We ran r2SCAN on Be impurity in TiSi₂ (titanium disilicide) (Fddd) (rich limits set by the pure elements or spontaneous vacancies, ignoring other compounds) (remark: this method missed its lab check) and found that its equilibrium activation energy of diffusion by Si vacancies, from its most stable site (Ti-rich) is 2.35 eV and its equilibrium activation energy of diffusion by Si vacancies, from its most stable site (Si-rich) is 3.34 eV.